Calculated properties

| crystal | case | method | remark | result |
|---|---|---|---|---|
| amorphous SiO$_2$ with 4.1 OH/nm² | reaction O-[C3H9Si]* + Mn(iPr-amd)2 → O-Mn(iPr-amd)* + [C3H9Si]iPr-amd (Mn(iPr-amd)2 = bis(N,N'-diisopropylacetamidinato)manganese) at a full inhibitor layer of (dimethylamino)trimethylsilane (bound by SiMe3(NMe2) + H* → SiC3H9* + C2H7N; 2.8 per nm²), A = 1.45 nm² per cell | HSE06-D3(BJ)//r²SCAN+rVV10 | not checked against measurements; one patch of a glass that a learned potential made; the slab has a lower form | reaction energy before product desorption, relative to the separated reactants 1.29 eV; net reaction energy with reactants and products at infinite separation 0.69 eV |
| amorphous Si3N4 with 4.3 NH2 and 4.3 NH per nm² | reaction N-H* + Ru(EtCp)2 → N-Ru(EtCp)* + EtCpH (Ru(EtCp)2 = bis(ethylcyclopentadienyl)ruthenium) at a full inhibitor layer of 1,2-ethanedithiol (bound by ethanedithiol + NH2* → C2H5S2* + NH3; 3.4 per nm²), less one molecule per cell,, 1.16 nm² cell | ωB97M-V//r²SCAN+rVV10 | not checked against measurements; its edge-sharing tetrahedra may be unusually reactive; one patch of a glass that a learned potential made; the reference layer relaxed to a lower form; the slab has a lower form | reaction energy before product desorption, relative to the separated reactants 1.42 eV |
| bare ruthenium(0001) | reaction Ru(tmm)(CO)3 → C7H5O3Ru* + H* (by C-H scission; Ru(tmm)(CO)3 = tricarbonyl(trimethylenemethane)ruthenium) at a full inhibitor layer of FC6H4NH2 (bound by FC6H4NH2 → C6H5NF* + ½ H2; 2.5 per nm²), A = 1.57 nm² per cell | rev-vdW-DF2//r²SCAN+rVV10 | not checked against measurements | reaction energy before product desorption, relative to the separated reactants 0.42 eV |
| (111) face of TiN with a complete NH adlayer in the bulk-continuation nitrogen sites | reaction Ru(tmm)(CO)3 → Ru(tmm)(CO)2* + CO (Ru(tmm)(CO)3 = tricarbonyl(trimethylenemethane)ruthenium), A = 0.93 nm² per cell | r²SCAN+rVV10 | not checked against measurements; a product has no bond to the surface, and might desorb | reaction energy before product desorption, relative to the separated reactants 0.91 eV; net reaction energy with reactants and products at infinite separation 1.12 eV; desorption energy of the gaseous by-product 0.21 eV |
| amorphous HfO$_2$ with 6.7 OH/nm² | reaction O-H* + Hf(NO3)4 → O-Hf(NO3)3* + HNO3 at a full inhibitor layer of bis(dimethylamino)dimethylsilane (bound by SiMe2(NMe2)2 + H* → SiC4H12N* + C2H7N; 1.7 per nm²), A = 1.19 nm² per cell | rev-vdW-DF2//r²SCAN+rVV10 | not checked against measurements; one patch of a glass that a learned potential made | reaction energy before product desorption, relative to the separated reactants -0.73 eV; net reaction energy with reactants and products at infinite separation -1.11 eV |
| amorphous Al2O3 with 7.2 F per nm² | reaction F* + HfCl4 → Cl* + HfFCl3 at a full inhibitor layer of aniline (bound by aniline → aniline*; 0.9 per nm²), 1.11 nm² cell | rev-vdW-DF2//r²SCAN+rVV10 | not checked against measurements; in the adsorbed product the ligand only bridges to the surface; one patch of a glass that a learned potential made; the slab has a lower form | reaction energy before product desorption, relative to the separated reactants -1.06 eV |
| bare molybdenum(110) | reaction [C4H9S]* + AlCl3 → Cl* + [C4H9S]AlCl2* at a full inhibitor layer of butanethiol (bound by BuSH → C4H9S* + ½ H2; 5.9 per nm²), less one molecule per cell,, A = 1.54 nm² per cell | r²SCAN+rVV10 | not checked against measurements; other bonds change too | reaction energy before product desorption, relative to the separated reactants -1.98 eV |
| bare Cu(111) | reaction Hf(MeCp)2Me2 → Hf(MeCp)2Me* + Me* (Hf(MeCp)2Me2 = dimethylbis(methylcyclopentadienyl)hafnium) at a full inhibitor layer of butanethiol (bound by BuSH → C4H9S* + ½ H2; 6.1 per nm²), less one molecule per cell,, 1.48 nm² cell | optB88-vdW//r²SCAN+rVV10 | not checked against measurements; a product has no bond to the surface, and might desorb; a surface atom is drawn up, over an unknown barrier; the inhibitors move aside, over an unknown barrier | reaction energy before product desorption, relative to the separated reactants 1.14 eV |
| Si0.5Ge0.5(100), with OH on each dimer's Si and H on its Ge, on alternate sides of the row | reaction Ge-H* + MoCl5 → Ge-MoCl4* + HCl at a full inhibitor layer of (dimethylamino)trimethylsilane (bound by SiMe3(NMe2) + H* → SiC3H9* + C2H7N; 3.3 per nm²), less one molecule per cell,, 1.22 nm² cell | HSE06-D3(BJ)//r²SCAN+rVV10 | not checked against measurements; one random arrangement of the alloy | net reaction energy with reactants and products at infinite separation -0.47 eV |
| bare TiSi$_2$(001) in the C54 phase | reaction HfCp(OMe)3 → C8H13HfO3* + H* (by C-H scission; HfCp(OMe)3 = (cyclopentadienyl)trimethoxohafnium), A = 1.57 nm² per cell | optB88-vdW//r²SCAN+rVV10 | not checked against measurements; other bonds change too; the slab has a lower form | reaction energy before product desorption, relative to the separated reactants -3.06 eV |
| bare tungsten(110) | reaction [C4H9S]* + SiH3(NSi2H6) → NSi2H6* + [C4H9S]SiH3 at a full inhibitor layer of butanethiol (bound by BuSH → C4H9S* + ½ H2; 6.1 per nm²), less one molecule per cell,, A = 1.48 nm² per cell | optB88-vdW//r²SCAN+rVV10 | not checked against measurements; other bonds change too; the reference layer relaxed to a lower form | reaction energy before product desorption, relative to the separated reactants -0.35 eV; net reaction energy with reactants and products at infinite separation -0.71 eV |
| bare cubic TaN(100), distorted | reaction BuSH → SH* + C4H9* (BuSH = butanethiol), 1.54 nm² cell | optB88-vdW//r²SCAN+rVV10 | not checked against measurements; a structure isn't fully relaxed; its electronic state is in doubt; the ideal slab's distortion is peculiar to this cell | energy change from isolated reactants to adsorbed products, surface annealed -2.75 eV |
| bare Pt(111) | reaction [C4H10O3P]* + Ru(tmm)(CO)3 → [C4H10O3P]Ru(tmm)(CO)2* + CO (Ru(tmm)(CO)3 = tricarbonyl(trimethylenemethane)ruthenium) at a full inhibitor layer of butylphosphonic acid (bound by BuPO3H2 → PC4H10O3* + ½ H2; 4.8 per nm²), 1.67 nm² cell | rev-vdW-DF2//r²SCAN+rVV10 | not checked against measurements | reaction energy before product desorption, relative to the separated reactants 1.20 eV; net reaction energy with reactants and products at infinite separation 1.21 eV |
| (110)-oriented silicon terminated with one hydrogen per topmost surface atom | reaction Si-H* + Hf(NEtMe)4 → Si-Hf(NEtMe)3* + HNEtMe (Hf(NEtMe)4 = tetrakis(ethylmethylamido)hafnium), A = 1.25 nm² per cell | r²SCAN+rVV10 | not checked against measurements; crowded by its periodic images | net reaction energy with reactants and products at infinite separation -0.05 eV |
| amorphous MoO3 with 4.1 OH per nm² (a model of molybdenum's native oxide), carrying the product of O-H* + Ru(acac)2(CO)2 → O-Ru(acac)(CO)2* + Hacac | reaction Ru(acac)(CO)2* + H2 → RuH(CO)2* + Hacac, A = 1.46 nm² per cell | HSE06-D3(BJ)//r²SCAN+rVV10 | not checked against measurements; one patch of a glass that a learned potential made; the precursor's own reaction is doubtful | reaction energy before product desorption, relative to the separated reactants -0.42 eV; net reaction energy with reactants and products at infinite separation 0.67 eV; desorption energy of the gaseous by-product 1.08 eV |